Calculated properties

SiMe(OMe)3 adsorbed on α-cristobalite SiO2(101) with 4.9 single silanols per nm², molecular adsorbate, areal density 0.61 nm⁻²
functional: r2SCAN+rVV10
length of the shortest O-H···O H-bond, measured from the surface H atom to the acceptor: 1.72 Å
largest C-O bond length change, adsorbed minus free molecule: 0.016 Å
largest Si-O bond length change, adsorbed minus free molecule: 0.014 Å